Simulation summary

WC predicts that the Sn_Ge defect in GeSi5 [Amm2] (1 in every 12 substituted) (remark: doubtful: it includes the strain energy of another functional's geometry) has a substitution energy of 0.45 eV. PBEsol gives a neutral Mn-on-Ca antisite (site 3 of 5) in Ca5MnP4 [Cm] (30-atom cell) (remark: not the ground state) a net μ_spin per cell of 16 μ_B and a maximum spin magnetic moment on a single atom of 3.720 μ_B.